First-principles data

* Zr4N (Cmce): r2SCAN shear modulus 64 GPa, Young's modulus E 162 GPa
* Mg5Rh2Pd (Immm): LDA shear modulus 48 GPa, Young's modulus E 124 GPa
* Zr6In4C3H2 (P-3m1): r2SCAN shear modulus 62 GPa, Young's modulus E 157 GPa
* Ir5Si4 (P4/m): r2SCAN shear modulus 81 GPa, Young's modulus E 220 GPa
* chalcopyrite MgSnAs2 (I-42d): r2SCAN shear modulus 25 GPa, Young's modulus E 65 GPa
* VMn4Co14 (P-1): r2SCAN shear modulus 107 GPa, Young's modulus E 269 GPa
* Sc4Hf9S24 (C2/m): r2SCAN+rVV10 shear modulus 28 GPa, Young's modulus E 68 GPa
* TiIr4Zn3 (Im-3m): r2SCAN shear modulus 101 GPa, Young's modulus E 267 GPa
* K3Fe6Co18GeP14 (Cmm2): r2SCAN shear modulus 61 GPa, Young's modulus E 150 GPa
* NbNi8 (I4/mmm): r2SCAN shear modulus 92 GPa, Young's modulus E 242 GPa
* RhPd2Al2Bi (P4/nmm): PBEsol shear modulus 50 GPa, Young's modulus E 129 GPa
* Sb2O5 (Pnma): r2SCAN shear modulus 80 GPa, Young's modulus E 203 GPa
* La2Ti2O7 (Cmc21): r2SCAN+U shear modulus 73 GPa, Young's modulus E 188 GPa
* SrCaSi (Pnma): PBEsol shear modulus 24 GPa, Young's modulus E 59 GPa
* Fe2Co3Ga (P-3m1): r2SCAN shear modulus 112 GPa, Young's modulus E 284 GPa
* Rb4NaVWO4F8 (P21/m): r2SCAN+rVV10 shear modulus 22 GPa, Young's modulus E 56 GPa